Computed values

crystal; space group; case; theory; remark; cleavage energy [J/m2]
monoclinic Sn4Se5S3; Cm; free-standing 2D crystal, N = 2 layers; PET-OMat-S+D3(BJ) (machine-learned potential); -; 0.36
rhombohedral carbon; R-3m; free-standing 2D crystal, N = 3 layers; rev-vdW-DF2; -; 0.37
4H-tin(IV) sulfide; -; free-standing 2D crystal, N = 3 layers; PBE+D3(BJ); -; 0.33
rhombohedral nickel(II) telluride; R-3m; free-standing 2D crystal, N = 3 layers; DFT (LDA); -; 0.64
rhombohedral Bi2Te2Se; R-3m; free-standing 2D crystal, 1-layer; PBE+D3(BJ); -; 0.44
tetradymite-type Bi2Se2Te; -; free-standing 2D crystal, N = 2 layers; PBE+D3(BJ); -; 0.43
orthorhombic tin monoselenide; Pnma; free-standing 2D crystal, N = 4 layers; rev-vdW-DF2; doubtful; 0.45
rhombohedral yttrium scandium chloride (YScCl6); R3; free-standing 2D crystal, N = 2 layers; PET-OMAD-S+D3(BJ) (machine-learned potential); -; 0.26
InGaSeTe; P3m1; sheet, 2 layers; PBE+D3(BJ); -; 0.19
monoclinic Sn3HfS4Se4; Pm; free-standing 2D crystal, 1-layer; PET-OMat-S+D3(BJ) (machine-learned potential); -; 0.33
orthorhombic stannous oxide; Pmn21; free-standing 2D crystal, 1-layer; DFT (LDA); -; 0.30
orthorhombic germanium monosulfide; -; free-standing 2D crystal, 1-layer; rev-vdW-DF2; doubtful; 0.52
monoclinic GaIn3Te2Se2; Cm; free-standing 2D crystal, 1-layer; PBE+D3(BJ); -; 0.28
HfSSe; C2/m; sheet, 2 layers; PET-OMAD-S+D3(BJ) (machine-learned potential); -; 0.71
AuH4CoO4; P-1; sheet, 2 layers; rVV10; doubtful: the cells may differ in a second way, such as a distortion that only some of them made, so their differences needn't come from the stated change; -0.20
Zr2TiSnN4Cl4; Fmm2; sheet, 3 layers; PBE+D3(BJ); -; 0.25
Bi3SbSe2Te4; Pm; sheet, 1 layer; PBE+D3(BJ); -; 0.43
BiSbTe3; R-3m; sheet, 1 layer; SevenNet-0+D3(BJ) (machine-learned potential); -; 0.43
monoclinic Bi3SbS2TeSe3; Cm; free-standing 2D crystal, N = 2 layers; PET-MAD-S 1.6+D3(BJ) (machine-learned potential); -; 0.37
trigonal MoSeTe; P-3m1; free-standing 2D crystal, N = 5 layers; PET-OMat-S+D3(BJ) (machine-learned potential); -; 0.58
monoclinic molybdenum rhenium sulfide (Mo3ReS8); Cm; free-standing 2D crystal, 1-layer; PBE+D3(BJ); -; 0.54
monoclinic Mo2S3Se; C2/m; free-standing 2D crystal, N = 2 layers; PBE+D3(BJ); -; 0.56
monoclinic BiSb3STe5; Cm; free-standing 2D crystal, 1-layer; PBE+D3(BJ); -; 0.60
tetragonal manganese iron telluride (MnFeTe2); P-4m2; free-standing 2D crystal, 1-layer; DFT (LDA); -; 0.36